a free-standing (001) film of 6 cation layers cut from polar orthorhombic (Pca21) Hf0.5Zr0.5O2, polar axis c, Hf and Zr in alternate planes, in-plane lattice relaxed, with areas as cut, bare, faces named by its polarization as cut
functional: HSE06 on r2SCAN+rVV10 geometries
remark: not checked against measurements; the film left that phase as it relaxed, and what it became depends on the search; the k-mesh can miss a band edge
ionisation energy (polarization's positive face): 9.09 eV
ionisation energy (polarization's negative face): 9.08 eV
electron affinity (polarization's positive face): 3.13 eV
electron affinity (polarization's negative face): 3.12 eV
calculated band gap (counting any surface states): 6.0 eV

a free-standing (001) film of 6 cation layers cut from polar orthorhombic (Pca21) HfO2, polar axis c, with 1 × (F⁻ added on the positive face and O replaced by F on the negative face) per 26 Å² cell
functional: r2SCAN+rVV10
remark: not checked against measurements; the k-mesh can miss a band edge
ionisation energy (polarization's positive face): 6.41 eV
ionisation energy (polarization's negative face): 7.39 eV
electron affinity (polarization's positive face): 2.42 eV
electron affinity (polarization's negative face): 3.39 eV
calculated band gap (counting any surface states): 4.0 eV

slab model of the orthorhombic Pca21 ZrO$_2$ (001) surface (free-standing, 2 cation layers), polar c axis, 2 O replaced by 2 F apiece on each surface per 27 Å² cell, faces labeled by the as-cut polarization
functional: r2SCAN+rVV10
remark: not checked against measurements; the film left that phase as it relaxed, and what it became depends on the search; the k-mesh can miss a band edge
ionisation energy (polarization's positive face): 7.99 eV
ionisation energy (polarization's negative face): 7.99 eV
electron affinity (polarization's positive face): 3.24 eV
electron affinity (polarization's negative face): 3.24 eV
calculated band gap (counting any surface states): 4.8 eV

free-standing brookite TiO$_2$(010) slab with 6 cation layers, hkl relative to a 9.2 Å × 5.4 Å × 5.1 Å cell, unpassivated
functional: r2SCAN+rVV10
remark: not checked against measurements; the k-mesh can miss a band edge
ionisation energy (mean of both faces): 7.58 eV
electron affinity (mean of both faces): 4.49 eV
calculated band gap (counting any surface states): 3.1 eV

isolated slab of 6 cation layers cleaved from bulk α-Al$_2$O$_3$ (corundum, R-3c) along the (11-20) plane, top and bottom surfaces each with 2 HCl added per 36 Å², Miller indices of the 4.8 × 4.8 × 13.0 Å cell
functional: r2SCAN+rVV10
remark: not checked against measurements; sensitive to the arrangement of H; the k-mesh can miss a band edge
ionisation energy (mean of both faces): 7.81 eV
electron affinity (mean of both faces): 2.34 eV
calculated band gap (counting any surface states): 5.5 eV